Simulation summary

compound	functional	remark	thermochemical threshold energy at 0 K [eV]
the gas-phase ion-pair formation e⁻ + SiF2(NEtMe) → SiF(NEtMe)⁺ + F⁻ + e⁻	ωB97M-V//ωB97X-D3(BJ)	not checked against measurements	9.60
S-loss channel forming WCl⁻ in DEA to gaseous WSCl	CCSD(T)//ωB97X-D3(BJ)	not checked against measurements	3.91
electron-impact cracking of SiCl2(OH) gas to SiCl2⁺ + OH + 2e⁻	CCSD(T)//ωB97X-D3(BJ)	not checked against measurements	13.17
gas-phase ion-pair formation e⁻ + ZrCp(OH) → ZrCp⁺ + OH⁻ + e⁻	CCSD(T)//ωB97X-D3(BJ)	not checked against measurements	9.46